Computed values

At the HSE level, the Si3≡Si• center with its central Si replaced by P near the interface between HfO$_{2}$ and Si(001) (0.7 Å into the Si from interface 2, the lower (001) face of Si against HfO2) (remark: one site in one model; not checked against measurements) shows a passivation reaction energy (negative if exothermic) exchanging atoms with black P and Si (Fermi level at mid-gap of Si) of -1.13 eV.